Computed values

[HSE06, as a correction to r2SCAN+rVV10] monoclinic Ti₂Bi₂TlNaO₈(100) surface (space group P2₁, No. 4), against: CdTe: HSE06 ionization potential = 4.71 eV, E_vac − EC (HSE06) = 1.50 eV
[HSE06, as a correction to r2SCAN] monoclinic Gd₂O₆S(310) surface (space group C2/c, No. 15), against: SiC: HSE06 ionization potential = 7.88 eV, E_vac − EC (HSE06) = 0.94 eV
[HSE06, with the vacuum from r2SCAN+rVV10] monoclinic OsRuS₄(010) surface (space group P2₁/c, No. 14), against: TiO2: HSE06 ionization potential = 5.53 eV, E_vac − EC (HSE06) = 4.50 eV
[HSE06, as a correction to r2SCAN+rVV10] WMoO6 (space group P21/m), (001) surface: HSE06 ionization potential = 9.22 eV, HSE06 electron affinity of the most stable surface = 6.57 eV
[HSE06, as a correction to r2SCAN+rVV10] CsNdTe2 (space group P63/mmc), (0001) surface (remark: about 2.3 eV more on a face of like energy; 4f levels left out): HSE06 ionization potential = 2.10 eV, E_vac − EC (HSE06) = 0.23 eV
[HSE06, as a correction to r2SCAN] monoclinic Cd₃S₃HCl(001) surface (space group C2/c, No. 15) (remark: about 1.0 eV less on a face of like energy): HSE06 ionization potential = 7.76 eV, E_vac − EC (HSE06) = 4.97 eV
[HSE06, as a correction to r2SCAN+rVV10] trigonal AlSiCN(112̄0) surface (space group P3m1, No. 156), against: TiO2: HSE06 ionization potential = 4.72 eV, E_vac − EC (HSE06) = 2.74 eV
[HSE06, with the vacuum from r2SCAN+rVV10] tetragonal VO(AsO₄)·3H₂O(001) surface (space group P4̄, No. 81): HSE06 ionization potential = 8.88 eV, HSE06 electron affinity of the most stable surface = 5.01 eV